Calculated properties

- ZrC [Fm-3m], Sc-for-Zr substitution: RPBE on r²SCAN geometries (remark: not checked against measurements) solution energy (against bulk Sc and bulk Zr) 0.99 eV
- Al3Sc [Pm-3m], Bi on Sc's site, rich limits set by the pure elements or spontaneous vacancies, ignoring other compounds: RPBE on r²SCAN geometries (remark: not checked against measurements) solution energy (Al-rich, Bi from bulk Bi) 2.70 eV, solution energy (Sc-rich, Bi from bulk Bi) 4.45 eV
- TiSi₂ [Cmcm], Mo-for-Si substitution, lowest-energy inequivalent site, rich limits bounded by the elemental phases or spontaneous vacancy formation, competing compounds not considered: r2SCAN (remark: not checked against measurements) solution energy (Ti-rich, Mo from bulk Mo) 0.59 eV, solution energy (Si-rich, Mo from bulk Mo) 1.30 eV
- additional zirconium atom in the amorphous Ta₅₀Si₂₀N₃₀ matrix, relaxed from the largest voids, site-averaged: r2SCAN (remark: not checked against measurements; a learned potential made the glass) solution energy (against bulk Zr) -0.57 eV
- WSi₂ [I4/mmm], Zr-for-W substitution, chemical-potential range limited by precipitation of the pure elements or by vacancies forming spontaneously, without other compounds as competing phases: r2SCAN (remark: not checked against measurements; may not be converged with the cell's size) solution energy (W-rich, Zr from bulk Zr) 0.58 eV, solution energy (Si-rich, Zr from bulk Zr) -0.36 eV
- WN [Pm-3m], Fe-for-W substitution, chemical-potential range limited by precipitation of the pure elements or by vacancies forming spontaneously, without other compounds as competing phases: optB86b-vdW on r²SCAN geometries (remark: not checked against measurements) solution energy (W-rich, Fe from bulk Fe) 1.70 eV, solution energy (N-rich, Fe from bulk Fe) 0.61 eV
- MoSi₂ [I4/mmm], Hf-for-Mo substitution, chemical-potential range limited by precipitation of the pure elements or by vacancies forming spontaneously, without other compounds as competing phases: PBEsol on r²SCAN geometries (remark: not checked against measurements; may not be converged with the cell's size) solution energy (Mo-rich, Hf from bulk Hf) 1.06 eV, solution energy (Si-rich, Hf from bulk Hf) -0.74 eV
- an extra Ag atom in amorphous HfO2, charge 0, mean over cells' lowest sites: PBEsol on r²SCAN geometries (remark: not checked against measurements; a learned potential made the glass; an electronic state is unsure; the glass settled further in some cells) solution energy (against bulk Ag) 2.31 eV, solution energy (against a free Ag atom) -0.78 eV
- IrO₂ [P4₂/mnm], Si-for-O substitution, chemical-potential range limited by precipitation of the pure elements or by vacancies forming spontaneously, without other compounds as competing phases: optB86b-vdW on r²SCAN geometries (remark: not checked against measurements) solution energy (Ir-rich, Si from bulk Si) 2.12 eV, solution energy (O-rich, Si from bulk Si) 3.54 eV
- NiAl [Pm-3m], Cr-for-Al substitution, chemical-potential range limited by precipitation of the pure elements or by vacancies forming spontaneously, without other compounds as competing phases: RPBE on r²SCAN geometries (remark: not checked against measurements) solution energy (Ni-rich, Cr from bulk Cr) 0.34 eV, solution energy (Al-rich, Cr from bulk Cr) 1.38 eV
- an extra Li atom in amorphous HfSiO4, charge +1, Fermi level at mid-gap, mean over cells' lowest sites: r²SCAN+rVV10 on r²SCAN geometries (remark: not checked against measurements; a learned potential made the glass; the glass settled further in some cells) solution energy (against bulk Li) -2.85 eV, solution energy (against a free Li atom) -4.47 eV
- additional silver atom in the amorphous Mo₂C matrix, relaxed from the largest voids, site-averaged: PBEsol on r²SCAN geometries (remark: not checked against measurements; a learned potential made the glass) solution energy (against bulk Ag) 2.32 eV
- Mo3Al [Pm-3n], Nb on Mo's site: r2SCAN (remark: not checked against measurements) solution energy (against bulk Nb and bulk Mo) -0.19 eV
- Ti₅Si₃ [P6₃/mcm], Y-for-Si substitution, chemical-potential range limited by precipitation of the pure elements or by vacancies forming spontaneously, without other compounds as competing phases: PBEsol on r²SCAN geometries (remark: not checked against measurements) solution energy (Ti-rich, Y from bulk Y) 3.02 eV, solution energy (Si-rich, Y from bulk Y) 5.25 eV
- amorphous Ta3N5, one Ar atom, at one cell's lowest site, centred 2.13 Å from the nearest atom of the undisturbed glass, closest contact Ar to N 2.63 Å: PBE0-D3(BJ) on r²SCAN+rVV10 geometries (remark: not checked against measurements; a learned potential made the glass) solution energy (from the free gas, negative if bound) 1.30 eV
- additional rhodium atom in the amorphous Zn₂SiO₄ matrix, charge +2, Fermi level at the gap centre, ⟨lowest-energy site⟩ averaged over the simulation cells: DD-PBE0 on r²SCAN geometries (remark: not checked against measurements; a learned potential made the glass) solution energy (against a free Rh atom) -3.39 eV
- IrSi [Pnma], La on Ir's site, rich limits set by the pure elements or spontaneous vacancies, ignoring other compounds: r2SCAN (remark: not checked against measurements) solution energy (Ir-rich, La from bulk La) 2.84 eV, solution energy (Si-rich, La from bulk La) 1.38 eV
- TiB2 [P6/mmm], Re on Ti's site, rich limits set by the pure elements or spontaneous vacancies, ignoring other compounds: PBEsol on r²SCAN geometries (remark: not checked against measurements; may not be converged with the cell's size) solution energy (Ti-rich, Re from bulk Re) 3.08 eV, solution energy (B-rich, Re from bulk Re) -0.31 eV
- vitreous Y₂O₃, one triplet O2 molecule, at the minimum-energy site of one simulation cell, centre 1.74 Å from the closest atom of the guest-free glass, closest contact O···O = 2.43 Å: rev-vdW-DF2 on r²SCAN+rVV10 geometries (remark: not checked against measurements; a learned potential made the glass; bonds of the glass change; the search can miss sites where the gas takes an electron or reacts; the gas is partly an ion, which semilocal DFT favours) solution energy (from the free gas, negative if bound) 0.39 eV
- ScAl [Pm-3m], Na on Al's site: RPBE on r²SCAN geometries (remark: not checked against measurements) solution energy (against bulk Na and bulk Al) 1.75 eV
- Ta4N3 [I4/mmm], Ni on Ta's site, vacancy-ordered rock-salt structure, the lowest of the inequivalent sites: RPBE on r²SCAN geometries (remark: not checked against measurements) solution energy (against bulk Ni and bulk Ta) 1.21 eV
- Ti₃SiC₂ [P6₃/mmc], Sn-for-C substitution: optB86b-vdW on r²SCAN geometries (remark: not checked against measurements) solution energy (against bulk Sn and diamond) 7.11 eV
- Al [Fm-3m], Ca substitutional: r2SCAN (remark: not checked against measurements) solution energy (against bulk Ca) 0.64 eV
- isolated Ir atom dissolved in bond-switching-generated amorphous SiO₂ of standard density, for q = 0, averaged over cells with only the lowest-energy site of each counted: HSE06 on r²SCAN geometries (remark: not checked against measurements; the glass is a bond-switching model) solution energy (against a free Ir atom) -1.89 eV
- vitreous TiSi₂O₆, one NH3 molecule, most stable site in a single supercell, center 2.3 Å from the nearest unperturbed host atom, shortest guest–host distance d(H–O) = 1.78 Å: r²SCAN+rVV10 (remark: not checked against measurements; a learned potential made the glass; bonds of the glass change; counted from a lower form of the glass) solution energy (from the free gas, negative if bound) -1.38 eV, zero-point correction to the solution energy 0.15 eV
- vitreous In₂O₃, one He atom, most stable site in a single supercell, center 2.18 Å from the nearest unperturbed host atom, shortest guest–host distance d(He–O) = 2.28 Å: rev-vdW-DF2 on r²SCAN+rVV10 geometries (remark: not checked against measurements; a learned potential made the glass) solution energy (from the free gas, negative if bound) 0.56 eV
- TiTaN₂ [I4₁/amd], Rh-for-N substitution, atomically ordered alloy: RPBE on r²SCAN geometries (remark: not checked against measurements) solution energy (against bulk Rh and N2) 5.08 eV
- Ta₄N₅ [I4/m], Cd-for-Ta substitution, chemical-potential range limited by precipitation of the pure elements or by vacancies forming spontaneously, without other compounds as competing phases: PBEsol on r²SCAN geometries (remark: not checked against measurements) solution energy (Ta-rich, Cd from bulk Cd) 5.19 eV, solution energy (N-rich, Cd from bulk Cd) 2.36 eV
- TiSi [Pnma], Zr on Ti's site, rich limits set by the pure elements or spontaneous vacancies, ignoring other compounds: r2SCAN (remark: not checked against measurements) solution energy (Ti-rich, Zr from bulk Zr) -0.03 eV, solution energy (Si-rich, Zr from bulk Zr) -1.64 eV
- TaN [P-6m2], Ir on Ta's site, rich limits set by the pure elements or spontaneous vacancies, ignoring other compounds: optB86b-vdW on r²SCAN geometries (remark: not checked against measurements; may not be converged with the cell's size) solution energy (Ta-rich, Ir from bulk Ir) 4.87 eV, solution energy (N-rich, Ir from bulk Ir) 2.20 eV
- RuSi [Pm-3m], interstitial Br atom, ground-state site, Br source: HBr, by-product: H₂: PBEsol on rescaled r²SCAN geometries (remark: not checked against measurements; the small cell strains the interstitial, raising its energy) solution energy (without zero-point energy) 10.81 eV, solution energy (with zero-point energy from r2SCAN) 10.83 eV
- interstitial Ti in OSG (SiCOH) (a quarter of bridging linkages CH₂), charge +3, Fermi level at the gap centre, ⟨lowest-energy site⟩ averaged over the simulation cells: r²SCAN+rVV10 on r²SCAN geometries (remark: not checked against measurements; the glass is a bond-switching model) solution energy (against bulk Ti) 5.60 eV, solution energy (against a free Ti atom) 0.72 eV